Simulation summary

monoclinic CuMnP2S6 in C2; r2SCAN+rVV10; field gradient Vzz (Cu): -7.98 ×10²¹ V/m²; field gradient's asymmetry (Cu): 0.11; quadrupole coupling size (Cu): 42.5 MHz; highest NQR line (Cu): 21.3 MHz; field gradient Vzz (Mn): 1.96 ×10²¹ V/m²; field gradient's asymmetry (Mn): 0.59
rhombohedral BiCaO6Sc2 in R3; r²SCAN; electron mass (in the ab plane): 4.7 m_e
Ti2VPt in P42/mmc; r²SCAN; mean Bader basin volume (Ti): 11.1 Å³; mean Bader basin volume (V): 12.4 Å³; mean Bader basin volume (Pt): 25.7 Å³
hexagonal Ir2Mg3PdY3 in P-62m; r²SCAN; permittivity at 633 nm (ε1): -5.9; permittivity at 633 nm (ε2): 19